DFT results

* 4H-SnSe2 (space group P63mc), atomically thin sheet, number of layers: 3: HSE06 hybrid DFT (remark: doubtful) ionization potential (IP) 6.38 eV
* monoclinic WZnO4 (space group P2/c), (001)-oriented surface, 10.0-Å-thick slab: DFT (PBE) ionization potential (IP) 7.74 eV
* HfZrO4 (space group I-4m2), (100) surface, 6.0 Å film: DFT (PBE) ionization potential (IP) 6.61 eV
* PbSnO2 (space group P21/m), sheet, 2 layers: DFT-LDA ionization potential (IP) 4.31 eV
* monoclinic AlIn4P4Sb (space group Cm), (010)-oriented surface, 4.2-Å-thick slab: DFT (PBE) ionization potential (IP) 5.36 eV
* α-SnO (space group P4/nmm), sheet, 1 layer: r²SCAN+D3(BJ) ionization potential (IP) 5.71 eV [measured: SnO (P4/nmm): ionisation energy 4.65 eV (film, p-type, measured in air, photoelectron spectroscopy in air)]
* wurtzite GaN (space group P63mc), (10-10)-oriented surface, 5.6-Å-thick slab: DFT-LDA ionization potential (IP) 6.08 eV [measured: GaN (P63mc): ionisation energy 7.5 eV (p-type; sum of electron affinity and band gap)]
* rutile GeO2 (space group P42/mnm), (101)-oriented surface, 4.8-Å-thick slab: DFT (PBEsol) ionization potential (IP) 8.96 eV
* monoclinic ordered Rb0.5Li0.5F (space group C2/c), (001)-oriented surface, 3.9-Å-thick slab: DFT (PBEsol) ionization potential (IP) 6.08 eV
* monoclinic CSi7 (space group Cm), (010)-oriented surface, 3.6-Å-thick slab: PW91 ionization potential (IP) 5.03 eV
* WSSe (space group P-3m1), sheet, 2 layers: rSCAN ionization potential (IP) 4.71 eV
* Ge2SSe, sheet: DFT (PBE) ionization potential (IP) 4.29 eV
* Li2TiF6 (space group P42/mnm), (001) surface, 17.8 Å film: DFT (PBEsol) ionization potential (IP) 8.33 eV
* hexagonal Gd2O3 (space group P-3m1), (0001)-oriented surface, 5.8-Å-thick slab: DFT (PBEsol) ionization potential (IP) 5.86 eV
* rhombohedral AlGa2InSb4 (space group R3m), (11-20)-oriented surface, 6.6-Å-thick slab: DFT (PBE) ionization potential (IP) 4.65 eV
* β-InSe, atomically thin sheet, number of layers: 3: PBEsol+D3 ionization potential (IP) 5.46 eV
* SnGeSeTe (space group P4mm), (110) surface, 11.8 Å film: DFT (PBE) ionization potential (IP) 4.32 eV
* rhombohedral GaInSeTe (space group R3m), atomically thin sheet, number of layers: 4: SCAN (remark: doubtful) ionization potential (IP) 5.43 eV
* orthorhombic BiNaS2 (space group Fdd2), (100)-oriented surface, 9.9-Å-thick slab: DFT (PBEsol) ionization potential (IP) 4.78 eV
* GaTe (space group R3m), sheet, 3 layers: rev-vdW-DF2 (remark: doubtful) ionization potential (IP) 4.95 eV [measured: GaTe (C2/m): ionisation energy 4.95 eV]
* Sb3AsN4, atomically thin sheet: HSE06 hybrid DFT (remark: doubtful) ionization potential (IP) 5.36 eV
* diamond cubic Si (space group Fd-3m), (111) surface, 9.4 Å film, hydrogen-capped: SCAN ionization potential (IP) 5.01 eV
* orthorhombic ZrO2 (space group Pca21), (100)-oriented surface, 5.3-Å-thick slab: HSE06@PBE ionization potential (IP) 8.55 eV
* tetragonal Pb4TeSSe2 (space group P4mm), (110)-oriented surface, 12.3-Å-thick slab: DFT (PBEsol) ionization potential (IP) 4.45 eV